Relaxed structures from a DFT study of the reaction O-VO(OiPr)2* → O-VO(OH)(OiPr)* + MeCH=CH2 (alkene elimination; following O-H* + VO(OiPr)3 → O-VO(OiPr)2* + iPrOH; the grafted V is bonded to one O of the surface) on α-cristobalite SiO2(101) with 4.9 single silanols per nm²

They can include metastable forms and reference structures, such as a clean host or a free molecule. Learned potentials proposed many of the starting structures, and made any amorphous part.

A slab (C3H23O67Si32V), relaxed in r2SCAN+rVV10 with the first 40 atoms held:
126
Lattice="12.8567 0 0 -2.0524 12.6918 0 0 0 25" pbc="T T F"
H 7.08 2.814 6
H 3.353 5.987 6
H -0.375 9.16 6
H 8.755 12.333 6
H 1.73 0.184 6.474
H 10.859 3.357 6.474
H 7.132 6.53 6.474
H 3.405 9.703 6.474
O 5.86 1.102 7.332
O 2.133 4.275 7.332
O 11.262 7.448 7.332
O 7.535 10.621 7.332
Si 6.589 2.542 7.355
Si 2.862 5.715 7.355
Si -0.866 8.888 7.355
Si 8.264 12.061 7.355
Si 2.254 0.295 7.843
O 9.267 0.518 7.774
Si 11.383 3.467 7.843
O 5.539 3.691 7.774
Si 7.656 6.64 7.843
O 1.812 6.864 7.774
Si 3.929 9.813 7.843
O 10.941 10.037 7.774
O 0 2.816 7.898
O 9.129 5.989 7.898
O 5.402 9.162 7.898
O 1.675 12.335 7.898
Si 5.232 0.017 8.345
O 2.383 1.84 8.29
Si 1.505 3.19 8.345
O 11.512 5.013 8.29
Si 10.634 6.363 8.345
O 7.785 8.186 8.29
Si 6.907 9.536 8.345
O 4.058 11.358 8.29
O 7.806 2.577 8.414
O 4.078 5.75 8.414
O 0.351 8.923 8.414
O 9.481 12.096 8.414
Si 10.773 11.237 8.844
Si 9.108 1.719 8.852
O 10.408 2.676 8.864
Si 5.38 4.894 8.851
O 6.681 5.85 8.862
Si 1.65 8.065 8.854
O 2.952 9.022 8.864
O -0.774 12.185 8.868
O 5.248 0.644 9.835
O 1.526 3.802 9.838
O 10.679 7.011 9.819
O 6.924 10.185 9.824
O 10.495 10.648 10.319
O 8.939 1.144 10.353
O 5.208 4.325 10.351
O 1.468 7.488 10.352
O 9.284 5.28 11.2
O 5.518 8.486 11.227
Si 4.618 0.392 11.3
O 0.149 2.102 11.305
Si 0.904 3.536 11.3
Si 10.028 6.716 11.257
Si 6.296 9.904 11.279
O 1.79 11.66 11.266
O -0.133 4.726 11.648
O 8.971 7.88 11.614
O 3.612 1.594 11.677
O 5.271 11.083 11.685
Si 11.065 10.782 11.822
Si 9.448 1.331 11.881
Si 5.72 4.526 11.875
Si 1.962 7.674 11.885
O -0.321 10.124 11.87
O 10.914 0.698 12.108
O 7.196 3.911 12.091
O 3.442 7.073 12.101
O 9.572 2.89 12.282
O 5.833 6.088 12.272
O 2.061 9.235 12.293
Si 1.167 10.578 12.3
O -1.632 12.328 12.26
O 5.803 0.401 12.403
Si 12.467 1.029 12.399
O 2.077 3.584 12.409
Si 8.742 4.27 12.353
O 11.19 6.746 12.382
Si 4.983 7.456 12.365
O 7.477 9.909 12.383
O 8.395 0.56 12.834
Si 3.409 2.752 12.803
O 4.69 3.74 12.834
Si -0.352 5.884 12.76
O 0.93 6.864 12.833
Si 8.773 9.017 12.751
O 10.07 9.983 12.82
Si 5.076 12.253 12.787
O 8.952 4.989 13.804
O 5.171 8.16 13.824
O 1.141 11.256 13.757
O -0.184 1.629 13.898
H 9.848 4.931 14.164
O -0.722 5.218 14.201
H 6.063 8.124 14.194
O 8.437 8.313 14.18
H 0.664 1.443 14.324
O 3.116 2.138 14.265
H 8.737 7.404 14.296
O 4.845 11.621 14.275
H 4.872 10.661 14.351
H -0.215 4.451 14.483
H 3.83 1.668 14.735
H 10.135 11.778 15.221
H 3.471 12.623 15.445
H 11.079 10.309 15.529
V 1.251 11.757 15.45
O 4.621 0.274 15.573
C 10.579 11.156 16
O -0.26 12.455 15.963
O 1.565 10.497 16.342
H 9.778 10.771 16.634
H 12.494 1.118 16.73
C -1.306 11.97 16.83
C 0.104 0.484 17.485
H -0.827 11.334 17.584
H 0.844 1.068 18.033
H 12.19 0.155 18.184

A slab (C3H23O67Si32V), relaxed in r2SCAN+rVV10 with the first 40 atoms held:
126
Lattice="12.8567 0 0 -2.0524 12.6918 0 0 0 25" pbc="T T F"
H 7.08 2.814 6
H 3.353 5.987 6
H -0.375 9.16 6
H 8.755 12.333 6
H 1.73 0.184 6.474
H 10.859 3.357 6.474
H 7.132 6.53 6.474
H 3.405 9.703 6.474
O 5.86 1.102 7.332
O 2.133 4.275 7.332
O 11.262 7.448 7.332
O 7.535 10.621 7.332
Si 6.589 2.542 7.355
Si 2.862 5.715 7.355
Si -0.866 8.888 7.355
Si 8.264 12.061 7.355
Si 2.254 0.295 7.843
O 9.267 0.518 7.774
Si 11.383 3.467 7.843
O 5.539 3.691 7.774
Si 7.656 6.64 7.843
O 1.812 6.864 7.774
Si 3.929 9.813 7.843
O 10.941 10.037 7.774
O 0 2.816 7.898
O 9.129 5.989 7.898
O 5.402 9.162 7.898
O 1.675 12.335 7.898
Si 5.232 0.017 8.345
O 2.383 1.84 8.29
Si 1.505 3.19 8.345
O 11.512 5.013 8.29
Si 10.634 6.363 8.345
O 7.785 8.186 8.29
Si 6.907 9.536 8.345
O 4.058 11.358 8.29
O 7.806 2.577 8.414
O 4.078 5.75 8.414
O 0.351 8.923 8.414
O 9.481 12.096 8.414
Si 10.772 11.236 8.846
Si 9.109 1.721 8.85
O 10.408 2.678 8.862
Si 5.378 4.892 8.853
O 6.68 5.847 8.863
Si 1.65 8.064 8.854
O 2.952 9.021 8.865
O -0.774 12.183 8.868
O 5.26 0.642 9.836
O 1.535 3.817 9.831
O 10.687 7.011 9.818
O 6.913 10.173 9.83
O 5.195 4.312 10.349
O 10.488 10.653 10.323
O 8.948 1.149 10.351
O 1.459 7.488 10.352
O 9.255 5.301 11.189
O 1.787 11.64 11.224
Si 4.622 0.369 11.293
O 0.155 2.094 11.25
Si 0.905 3.53 11.284
Si 10.025 6.724 11.253
O 5.522 8.479 11.262
Si 6.297 9.899 11.295
O -0.135 4.713 11.647
O 8.985 7.904 11.603
O 3.606 1.563 11.675
O 5.281 11.086 11.703
Si 11.055 10.795 11.827
Si 9.451 1.357 11.878
Si 5.701 4.503 11.877
Si 1.952 7.666 11.886
O -0.332 10.13 11.868
O 10.915 0.726 12.121
O 7.183 3.897 12.084
O 3.43 7.063 12.095
O 9.578 2.92 12.267
Si 8.723 4.285 12.34
O 5.81 6.063 12.274
O 2.044 9.228 12.298
Si 1.162 10.577 12.272
O -1.639 12.343 12.255
O 5.784 0.355 12.418
Si 12.473 1.052 12.378
O 2.072 3.56 12.401
O 11.182 6.732 12.383
Si 4.97 7.438 12.385
O 7.486 9.911 12.39
O 8.384 0.604 12.822
Si 3.396 2.716 12.8
O 4.681 3.7 12.837
Si -0.36 5.868 12.76
O 0.916 6.859 12.834
Si 8.782 9.021 12.757
O 10.072 9.999 12.837
Si 5.097 12.26 12.802
O 1.14 11.293 13.723
O -0.15 1.709 13.85
O 8.922 5.01 13.792
O 5.124 8.104 13.856
H 0.753 1.667 14.193
H 9.815 4.951 14.159
O -0.718 5.194 14.2
H 8.694 7.355 14.24
H 6.016 8.169 14.219
O 8.465 8.29 14.176
O 3.055 2.091 14.252
O 4.972 11.695 14.32
H -0.31 4.346 14.401
H 4.595 10.818 14.474
H 3.7 1.534 14.722
H 0.343 8.636 15.176
H -1.256 9.417 15.179
V 1.787 11.283 15.371
H 5.6 0.122 15.464
O 2.837 10.106 15.485
O 4.644 0.168 15.64
C -0.516 8.902 15.795
H -0.96 7.975 16.163
O 0.468 11.004 16.465
C -0.098 9.775 16.965
H 10.832 10.667 17.287
H 0.69 9.277 17.542
C -1.256 10.151 17.865
H 11.163 9.251 18.299
H -0.926 10.803 18.673

A slab (C3H23O67Si32V), relaxed in r2SCAN+rVV10 with the first 40 atoms held:
126
Lattice="12.8567 0 0 -2.0524 12.6918 0 0 0 25" pbc="T T F"
H 7.08 2.814 6
H 3.353 5.987 6
H -0.375 9.16 6
H 8.755 12.333 6
H 1.73 0.184 6.474
H 10.859 3.357 6.474
H 7.132 6.53 6.474
H 3.405 9.703 6.474
O 5.86 1.102 7.332
O 2.133 4.275 7.332
O 11.262 7.448 7.332
O 7.535 10.621 7.332
Si 6.589 2.542 7.355
Si 2.862 5.715 7.355
Si -0.866 8.888 7.355
Si 8.264 12.061 7.355
Si 2.254 0.295 7.843
O 9.267 0.518 7.774
Si 11.383 3.467 7.843
O 5.539 3.691 7.774
Si 7.656 6.64 7.843
O 1.812 6.864 7.774
Si 3.929 9.813 7.843
O 10.941 10.037 7.774
O 0 2.816 7.898
O 9.129 5.989 7.898
O 5.402 9.162 7.898
O 1.675 12.335 7.898
Si 5.232 0.017 8.345
O 2.383 1.84 8.29
Si 1.505 3.19 8.345
O 11.512 5.013 8.29
Si 10.634 6.363 8.345
O 7.785 8.186 8.29
Si 6.907 9.536 8.345
O 4.058 11.358 8.29
O 7.806 2.577 8.414
O 4.078 5.75 8.414
O 0.351 8.923 8.414
O 9.481 12.096 8.414
Si 10.772 11.236 8.845
Si 9.108 1.721 8.851
O 10.408 2.678 8.862
Si 5.378 4.892 8.853
O 6.681 5.847 8.863
Si 1.65 8.064 8.853
O 2.952 9.02 8.865
O -0.774 12.183 8.868
O 5.265 0.652 9.832
O 1.534 3.816 9.831
O 10.685 7.009 9.819
O 6.914 10.169 9.833
O 1.457 7.483 10.349
O 10.488 10.652 10.321
O 8.946 1.148 10.352
O 5.195 4.313 10.351
O 9.261 5.295 11.194
O 1.793 11.635 11.19
Si 4.623 0.365 11.284
O 0.149 2.097 11.253
Si 0.905 3.529 11.286
Si 10.027 6.72 11.256
O 5.533 8.47 11.266
Si 6.303 9.893 11.299
O 8.988 7.898 11.611
O 3.603 1.552 11.675
O -0.13 4.715 11.652
O 5.283 11.075 11.71
Si 11.06 10.796 11.823
Si 9.447 1.349 11.88
Si 5.702 4.498 11.879
Si 1.955 7.665 11.88
O -0.326 10.132 11.861
O 10.913 0.718 12.12
O 7.185 3.894 12.084
O 3.431 7.058 12.086
Si 1.173 10.579 12.247
O 9.575 2.911 12.273
Si 8.725 4.279 12.343
O 5.808 6.056 12.285
O 2.052 9.229 12.283
O -1.635 12.344 12.251
O 5.781 0.345 12.412
Si 12.47 1.049 12.377
O 2.074 3.554 12.401
O 11.187 6.732 12.384
Si 4.97 7.433 12.386
O 7.493 9.906 12.395
O 8.381 0.594 12.825
Si 3.396 2.707 12.799
O 4.683 3.687 12.835
Si -0.354 5.872 12.762
O 0.921 6.864 12.834
Si 8.792 9.02 12.763
O 10.082 9.998 12.836
Si 5.092 12.251 12.807
O 1.167 11.316 13.687
O 8.923 5.005 13.795
O -0.156 1.701 13.851
O 5.11 8.101 13.857
H 0.748 1.661 14.194
H 9.816 4.945 14.162
O -0.713 5.203 14.205
H 8.7 7.355 14.244
H 5.996 8.176 14.228
O 8.493 8.296 14.189
O 3.049 2.085 14.252
O 4.959 11.689 14.324
H -0.288 4.367 14.422
H 4.561 10.821 14.478
H 3.684 1.52 14.726
H -0.702 9.082 14.752
V 1.742 11.269 15.358
H 5.55 0.109 15.519
O 2.802 10.099 15.477
H 0.72 8.429 15.602
O 4.591 0.15 15.676
C -0.316 8.748 15.719
H 10.606 10.69 15.935
H -0.904 7.884 16.034
O 0.354 10.994 16.362
C -0.444 9.858 16.748
C 10.987 10.348 16.899
H 10.351 9.532 17.249
H 10.93 11.168 17.615
H -0.049 9.523 17.714

A slab (C3H23O67Si32V), relaxed in r2SCAN+rVV10 with the first 40 atoms held:
126
Lattice="12.8567 0 0 -2.0524 12.6918 0 0 0 25" pbc="T T F"
H 7.08 2.814 6
H 3.353 5.987 6
H -0.375 9.16 6
H 8.755 12.333 6
H 1.73 0.184 6.474
H 10.859 3.357 6.474
H 7.132 6.53 6.474
H 3.405 9.703 6.474
O 5.86 1.102 7.332
O 2.133 4.275 7.332
O 11.262 7.448 7.332
O 7.535 10.621 7.332
Si 6.589 2.542 7.355
Si 2.862 5.715 7.355
Si -0.866 8.888 7.355
Si 8.264 12.061 7.355
Si 2.254 0.294 7.843
O 9.266 0.518 7.774
Si 11.383 3.467 7.843
O 5.539 3.691 7.774
Si 7.656 6.64 7.843
O 1.812 6.864 7.774
Si 3.929 9.813 7.843
O 10.942 10.037 7.774
O 0 2.816 7.898
O 9.129 5.989 7.898
O 5.402 9.162 7.898
O 1.675 12.335 7.898
Si 5.232 0.017 8.345
O 2.383 1.84 8.29
Si 1.505 3.19 8.345
O 11.512 5.013 8.29
Si 10.634 6.363 8.345
O 7.785 8.186 8.29
Si 6.907 9.536 8.345
O 4.058 11.358 8.29
O 7.806 2.577 8.414
O 4.078 5.75 8.414
O 0.351 8.923 8.414
O 9.48 12.096 8.414
Si 9.109 1.721 8.847
Si 1.645 8.062 8.846
Si 10.774 11.238 8.843
O 10.409 2.678 8.863
Si 5.378 4.894 8.859
O 6.682 5.846 8.863
O 2.951 9.015 8.868
O -0.772 12.185 8.866
O 5.274 0.625 9.844
O 1.559 3.825 9.827
O 10.668 7.009 9.822
O 6.934 10.143 9.843
O 8.948 1.139 10.343
O 1.4 7.458 10.322
O 10.505 10.664 10.324
O 5.193 4.353 10.372
O 0.185 2.079 11.207
O 9.264 5.304 11.223
Si 4.662 0.345 11.31
Si 0.929 3.515 11.274
Si 10.035 6.725 11.275
O 5.55 8.444 11.289
Si 6.336 9.858 11.314
O 1.842 11.611 11.267
O -0.126 4.678 11.646
O 3.639 1.531 11.691
O 9.011 7.908 11.659
O 5.322 11.057 11.706
Si 1.939 7.606 11.836
O -0.298 10.129 11.849
Si 11.097 10.812 11.818
Si 9.478 1.349 11.858
Si 5.702 4.52 11.905
O 3.416 6.979 11.959
O 10.948 0.721 12.077
O 7.182 3.903 12.079
O 9.582 2.91 12.248
O -1.583 12.36 12.245
Si 12.501 1.053 12.345
O 2.069 9.162 12.256
Si 1.203 10.524 12.28
O 5.833 0.347 12.432
O 2.089 3.526 12.4
Si 8.724 4.274 12.356
O 5.789 6.067 12.371
O 11.218 6.718 12.377
Si 4.911 7.426 12.383
O 7.508 9.873 12.427
O 8.436 0.574 12.813
Si 3.416 2.692 12.802
O 4.689 3.684 12.849
Si -0.347 5.83 12.761
O 0.943 6.807 12.829
Si 8.846 9.041 12.809
O 10.108 10.051 12.836
Si 5.143 12.241 12.788
O -0.146 1.739 13.81
O 8.88 4.949 13.827
O 4.978 8.14 13.836
O 1.2 11.156 13.77
H 0.743 1.672 14.182
H 9.779 5.031 14.172
O -0.694 5.148 14.198
O 3.07 2.053 14.255
H -0.38 4.247 14.338
O 8.757 8.397 14.288
H 4.176 8.454 14.282
O 4.964 11.64 14.295
H 8.267 7.576 14.391
H 5.278 10.744 14.459
H 3.696 1.46 14.688
H 0.254 8.333 14.883
H -1.292 9.177 15.141
O 2.911 9.6 15.229
V 1.918 10.842 15.363
H 3.694 12.292 15.52
C -0.535 8.544 15.607
O 2.766 12.326 15.829
H -1.002 7.594 15.874
O 0.642 10.464 16.473
C 0.033 9.209 16.846
H 0.83 8.591 17.274
H 11.049 10.132 17.458
C -1.019 9.515 17.891
H 11.392 8.584 18.246
H -0.584 10.041 18.74

A slab (C3H23O67Si32V), relaxed in r2SCAN+rVV10 with the first 40 atoms held:
126
Lattice="12.8567 0 0 -2.0524 12.6918 0 0 0 25" pbc="T T F"
H 7.08 2.814 6
H 3.353 5.987 6
H -0.375 9.16 6
H 8.755 12.333 6
H 1.73 0.184 6.474
H 10.859 3.357 6.474
H 7.132 6.53 6.474
H 3.405 9.703 6.474
O 5.86 1.102 7.332
O 2.133 4.275 7.332
O 11.262 7.448 7.332
O 7.535 10.621 7.332
Si 6.589 2.542 7.355
Si 2.862 5.715 7.355
Si -0.866 8.888 7.355
Si 8.264 12.061 7.355
Si 2.254 0.294 7.843
O 9.266 0.518 7.774
Si 11.383 3.467 7.843
O 5.539 3.691 7.774
Si 7.656 6.64 7.843
O 1.812 6.864 7.774
Si 3.929 9.813 7.843
O 10.942 10.037 7.774
O 0 2.816 7.898
O 9.129 5.989 7.898
O 5.402 9.162 7.898
O 1.675 12.335 7.898
Si 5.232 0.017 8.345
O 2.383 1.84 8.29
Si 1.505 3.19 8.345
O 11.512 5.013 8.29
Si 10.634 6.363 8.345
O 7.785 8.186 8.29
Si 6.907 9.536 8.345
O 4.058 11.358 8.29
O 7.806 2.577 8.414
O 4.078 5.75 8.414
O 0.351 8.923 8.414
O 9.48 12.096 8.414
Si 9.111 1.721 8.845
Si 1.647 8.064 8.849
Si 10.774 11.239 8.843
O 10.408 2.681 8.861
Si 5.377 4.891 8.856
O 6.679 5.847 8.864
O 2.952 9.019 8.867
O -0.771 12.185 8.867
O 5.272 0.622 9.848
O 1.555 3.847 9.814
O 10.655 7.007 9.825
O 6.916 10.142 9.841
O 8.967 1.127 10.335
O 1.424 7.493 10.344
O 10.517 10.667 10.328
O 5.185 4.314 10.354
O 0.187 2.105 11.2
Si 4.671 0.356 11.321
Si 0.918 3.548 11.258
O 9.213 5.363 11.262
Si 10.02 6.763 11.287
Si 6.32 9.909 11.322
O 1.847 11.62 11.291
O 5.513 8.504 11.355
O -0.136 4.71 11.625
O 3.639 1.54 11.696
O 9.029 7.974 11.662
O 5.322 11.127 11.682
Si 9.494 1.379 11.846
Si 11.099 10.832 11.823
Si 5.709 4.491 11.879
Si 1.948 7.624 11.867
O -0.295 10.145 11.874
O 3.425 7.003 12.008
O 10.958 0.742 12.095
O 7.179 3.856 12.061
O 9.618 2.949 12.182
O -1.569 12.385 12.231
Si 12.513 1.078 12.342
O 5.82 6.051 12.284
O 2.072 9.18 12.322
Si 1.202 10.537 12.296
O 2.091 3.571 12.367
Si 8.711 4.275 12.356
O 11.209 6.736 12.383
Si 4.943 7.4 12.398
O 7.512 9.938 12.407
O 5.825 0.35 12.455
O 8.433 0.654 12.811
Si 3.398 2.717 12.785
O 4.686 3.692 12.849
Si -0.357 5.846 12.76
O 0.934 6.823 12.836
Si 8.834 9.102 12.815
Si 5.171 12.283 12.81
O 10.118 10.086 12.856
O -0.108 1.763 13.805
O 1.179 11.203 13.791
O 8.82 4.868 13.86
O 5.099 7.93 13.926
H 0.81 1.778 14.112
O 2.991 2.098 14.232
O -0.69 5.142 14.186
H 9.697 5.088 14.194
H -0.416 4.225 14.296
H 4.435 8.508 14.314
O 8.699 8.471 14.295
O 5.179 11.705 14.313
H 7.884 8.006 14.504
H 4.558 11.024 14.603
H 3.573 1.462 14.679
H 6.269 1.779 14.735
O 3.166 10.192 15.422
V 1.909 11.176 15.385
O 4.463 0.126 15.738
C 6.013 1.968 15.777
H 5.225 2.723 15.818
H 6.897 2.371 16.273
H 4.339 12.652 16.432
C 5.584 0.696 16.476
O 0.765 10.597 16.602
H -0.086 11.046 16.687
C 5.128 0.916 17.902
H 4.298 1.624 17.931
H 2.758 12.671 18.362
H 5.951 1.326 18.489
